Simulation summary

MoAl12 (Im-3); r²SCAN; phonon energy ħω below which 50% of the resistivity ρ(77 K) arises 19 meV